{"formula": "CdHg3SeTe3", "sg": "Amm2", "xc": "DFT (r2SCAN)", "lowest optical phonon frequency at Γ (imaginary shown as negative) [cm^-1]": 14.53}
{"formula": "cubic AgCu4Ti", "sg": "F-43m, #216", "case": "shear strain of +4.5% between the [001] and [110] directions", "xc": "EAM (force field)", "lowest optical phonon frequency at Γ (imaginary shown as negative) [cm^-1]": 48.07}
{"formula": "tetragonal CdLiNaO4Ti", "sg": "I-4, #82", "case": "+3% biaxial strain parallel to (001)", "xc": "DFT (r2SCAN)", "lowest optical phonon frequency at Γ (imaginary shown as negative) [cm^-1]": 132.6, "ε_∞ (isotropic average)": 3.402, "polarization-averaged long-wavelength refractive index": 1.844, "signed birefringence (n_ε − n_ω)": 0.024}
{"formula": "cubic Cu4HfZn", "sg": "F-43m, #216", "xc": "MACE-MPA-0 (machine-learned potential)", "lowest optical phonon frequency at Γ (imaginary shown as negative) [cm^-1]": 83.65}
{"formula": "Pd2CuIn", "sg": "P4/mmm", "xc": "hybrid DFT (HSE06)", "lowest optical phonon frequency at Γ (imaginary shown as negative) [cm^-1]": 111.8}
{"formula": "rhombohedral As4Ga2In3Sb", "sg": "R3m, #160", "case": "pressurized to 4.5 GPa", "xc": "optPBE-vdW", "lowest optical phonon frequency at Γ (imaginary shown as negative) [cm^-1]": 18.49}
{"formula": "monoclinic LaO4Ta", "sg": "P2/c, #13", "xc": "DFT (PBEsol)", "lowest optical phonon frequency at Γ (imaginary shown as negative) [cm^-1]": 102.8, "average κ_L at room temperature [W/m·K]": 6.186, "directionally averaged lattice thermal conductivity at room temperature without isotope scattering [W/m·K]": 6.188}
{"formula": "rhombohedral B2GeO6Pb", "sg": "R-3, #148", "xc": "MACE-MPA-0 (machine-learned potential)", "lowest optical phonon frequency at Γ (imaginary shown as negative) [cm^-1]": 78.29}
{"formula": "monoclinic InLiSe3Zr", "sg": "P21/m, #11", "xc": "DFT (r2SCAN)", "lowest optical phonon frequency at Γ (imaginary shown as negative) [cm^-1]": 27.07}
{"formula": "AgBiF4", "sg": "I41/amd", "case": "+1.6% biaxial strain in the (001) plane", "xc": "DFT (PBEsol)", "lowest optical phonon frequency at Γ (imaginary shown as negative) [cm^-1]": 31.09}
{"formula": "monoclinic CCa2Fe2Ge2", "sg": "C2/m, #12", "xc": "DFT (PBEsol)", "lowest optical phonon frequency at Γ (imaginary shown as negative) [cm^-1]": 127.3}
{"formula": "tetragonal AlBeInSe4", "sg": "I-4, #82", "xc": "DFT (PBEsol)", "lowest optical phonon frequency at Γ (imaginary shown as negative) [cm^-1]": 77.75, "ε_∞ (isotropic average)": 7.186, "average κ_L at room temperature [W/m·K]": 6.778, "in-plane (⊥ c) lattice thermal conductivity at room temperature [W/m·K]": 6.760, "lattice thermal conductivity parallel to c (300 K) [W/m·K]": 6.815, "directionally averaged lattice thermal conductivity at room temperature without isotope scattering [W/m·K]": 6.939}